With r2SCAN, we obtain for an O atom (bonded to 3 In; 2.79 Å from the defect) at interstitial H (charge -1; as H on metal; nearest metals Zn at 1.6 Å, Ga at 2.0 Å, Zn at 3.0 Å, Zn at 3.1 Å and In at 3.2 Å) in low-density non-crystalline InGaZnO4 (mass density 5.53 g/cm³) (remark: not checked against measurements; a learned potential made the glass; usually not the lowest form at this charge; without the cell's charged background, about 0.2 eV higher per unit of positive charge; with the core hole its sign may differ) an O 1s binding energy shift without final-state effects, relative to the O average in the defect-free film of -0.43 eV and an O 1s BE shift (initial state only, same atom, defective minus pristine) of -0.01 eV.